Simulation summary

Q: What does r²SCAN+D3(BJ) give for a 2D form of Bi₂Sb₂S₃Se₃ in Pmc2₁, orthorhombic (thickness 1 layer) (remark: doubtful)?
A: The electron affinity is 4.53 eV.

Task: estimate the DFT-HSE06 result for the (110) surface plane of calcium hexafluorotitanate (CaTiF₆) in Fm3̄m, cubic (film 11.6 angstroms in thickness).
Answer: electron affinity 4.36 eV

Q: What does SOGGA give for the (101̄0) surface plane of Pb₂Sn₂S₃Se in R3̄m, rhombohedral (film 3.6 angstroms in thickness)?
A: The electron affinity is 4.01 eV.

Task: estimate the r²SCAN+rVV10 result for the (101) surface plane of palladium sulfide (PdS) in P4₂/mmc, tetragonal (film 9.1 angstroms in thickness).
Answer: electron affinity 5.22 eV

Q: What does DFT-r2SCAN give for the (110) surface plane of Ga₂V₂O₇ in C2/m, monoclinic (film 4.9 angstroms in thickness)?
A: The electron affinity is 4.90 eV.

Task: estimate the HISS result for the (010) surface plane of iridium diphosphide (IrP₂) in P2₁/c, monoclinic (film 5.8 angstroms in thickness).
Answer: electron affinity 4.72 eV

Task: estimate the HISS result for the (010) surface plane of InGa₄As₄Sb in Cm, monoclinic (film 6.2 angstroms in thickness).
Answer: electron affinity 4.47 eV

Q: What does PBEsol+D3(BJ) give for a sheet of CdCl2 in R-3m (5 layers)?
A: The electron affinity is 4.50 eV.

Q: What does vdW-DF3-opt1 give for the (010) surface plane of SrGaBi in Pnma, orthorhombic (film 9.7 angstroms in thickness)?
A: The electron affinity is 3.73 eV.

Task: estimate the DFT-HSE06 result for the (010) surface plane of ZnSnPSb in Cc, monoclinic (film 12.7 angstroms in thickness).
Answer: electron affinity 4.26 eV

Q: What does HISS give for the (11-20) surface of CuCoS2 in R-3m (11.6 Å film)?
A: The electron affinity is 4.76 eV.

Task: estimate the DFT-r2SCAN result for the (100) surface plane of RbMgBi in P4/nmm, tetragonal (film 12.4 angstroms in thickness).
Answer: electron affinity 2.71 eV

Task: estimate the HSE12s result for the (112̄0) surface plane of YIr₂O₆ in P3̄1m, trigonal (film 5.2 angstroms in thickness) (remark: not the ground state; doubtful: this k-mesh is coarse for a metal).
Answer: electron affinity 5.48 eV

Task: estimate the HSEsol result for the (010) surface plane of Cs₂Tl₃Cl₅ in C2/m, monoclinic (film 9.1 angstroms in thickness).
Answer: electron affinity 1.23 eV

Task: estimate the DFT-HSE06 result for the (010) surface plane of Cu₂GeSe₂Te in Imm2, orthorhombic (film 11.9 angstroms in thickness) (remark: doubtful: this k-mesh is coarse for a metal).
Answer: electron affinity 4.36 eV

Q: What does DFT-r2SCAN give for the (112̄0) surface plane of BaSrNCl in R3m, rhombohedral (film 15.7 angstroms in thickness)?
A: The electron affinity is 1.07 eV.